Computed values

HSE06 predicts that monoclinic Pb2CuCl6 (#14) has a calculated least direct gap of 2.70 eV and a calculated band gap with spin-orbit coupling of 2.65 eV.

r2SCAN+U gives Ca2Fe3O8 (P-1) a largest spin moment within a sphere of 3.63 μB.